Calculated properties

bare InN(101̄0), reaction N2H4(g) → NH2* + NH2* (dissociative adsorption; NH2 goes to the N atom and NH2 to the In atom) at two top atoms that face each other across a trough (bare In and bare N), 1.61 nm² cell
functional: r2SCAN+rVV10
bond distance of the new N-N bond in the product state: 1.46 Å
r(N-In), bond formed, in the product geometry: 2.29 Å